{"formula": "Si8C5Ge3", "sg": "Cm", "case": "-1.2% uniaxial strain along [001]", "xc": "r2SCAN meta-GGA", "density of states within about 0.4 eV of the Fermi level [states/eV per atom]": 0.080, "energy relative to the unstrained cell [meV/atom]": 1.483, "uniaxial stress, positive in tension [GPa]": -3.013}
{"formula": "orthorhombic MoS8TaW2", "sg": "Pmm2", "xc": "r2SCAN meta-GGA", "density of states within about 0.4 eV of the Fermi level [states/eV per atom]": 0.247}